Computed values

With r2SCAN, we obtain for SiC (space group F-43m) (in compression along [111], other stresses relaxed) a length of the most stretched Si–C bond at 22% compressive strain of 1.875 angstrom, a length of the most stretched Si–C bond at 24% compressive strain of 1.885 angstrom, a length of the most stretched Si–C bond at 26% compressive strain of 1.898 angstrom and a length of the most stretched Si–C bond at 28% compressive strain of 1.930 angstrom.